## Ti₂MnRh (331) surface [Fm3̄m], spin-restricted
r2SCAN results
vacuum work function: 4.11 eV

## Gd₂IrHg (110) surface [P4/mmm]
r2SCAN+rVV10 results
vacuum work function: 3.38 eV